Simulation summary

Calculations on the Mn2Ni3Ga(100) surface (C2/m) with RPBE (remark: on (100), next to Mn and Ni) yield a RPBE energy barrier for dissociative chemisorption of CO(g) of 1.01 eV, a dissociation barrier of adsorbed CO (RPBE) of 2.21 eV, a RPBE transition-state energy for CO dissociation of 1.01 eV and a final-state energy EFS for CO dissociation (adjacent fragments, RPBE) of -0.94 eV.
Calculations on GdZr6WO16 (I422) with HSE06 yield a computed energy band gap of 2.26 eV.
With r2SCAN+rVV10, we obtain for LiH4F5 (I4/m) a magnetic moment per atom of 0.00 μB per atom.
Calculations on Lu2Mo3O12 (C2/c) with r2SCAN yield a bulk modulus K of 85 GPa.